First-principles data

With LAK, we obtain for substitutional H on the O site in the TiN(001)/m-HfO$_2$(010)/TiN(001) MIM stack, O-rich by 3.7 per nm² (10.0 angstrom from the electrode's outer atomic plane at interface no. 1, inside monoclinic HfO$_2$, bonding partners 3 Hf, 9.4×10¹³ per square centimetre) (remark: one site in one model) a defect charge state in electronic equilibrium with the electrode of 1 e, an electrons donated by the defect to the electrode (Bader) of 0.58 and a Bader charge of the H atom of -0.66 e.

Calculations on an O vacancy in a stack of monoclinic ZrO$_2$(010) sandwiched between TiN(001) electrodes (9.8 angstrom from the electrode's outer atomic plane at interface no. 1, inside monoclinic ZrO$_2$, bonding partners 3 Zr, 9.2×10¹³ per square centimetre) with LAK (remark: one site in one model) yield a defect charge state in electronic equilibrium with the electrode of 0.00 e and an electrons donated by the defect to the electrode (Bader) of 0.00.

Calculations on Mo on Hf's site in a stack of monoclinic HfO2(010) between Mo(110) electrodes with 5.6 more O per nm² (10.5 Å from the electrode's outer plane at interface 2, in the monoclinic HfO2, at a site bonded to 7 O, 9.4×10¹³ per cm²) with HSE06 (remark: one site in one model; another charge is nearly as low) yield a defect charge state in electronic equilibrium with the electrode of -1 e, an electrons donated by the defect to the electrode (Bader) of -0.39, a distance from the Mo atom to its nearest bonded neighbour, O of 2.02 Å and a Bader charge of the Mo atom of 1.98 e.

Calculations on interstitial O in a stack of monoclinic HfO2(010) between W(110) electrodes with 5.6 more O per nm² (in monoclinic HfO$_2$, 9.7 Å from the outermost electrode plane at interface 1, 9.4×10¹³ cm⁻²) with LAK (remark: one site in one model) yield a defect charge state in electronic equilibrium with the electrode of -2 e, an electrons donated by the defect to the electrode (Bader) of -0.88 and a Bader charge of the O atom of -1.34 e.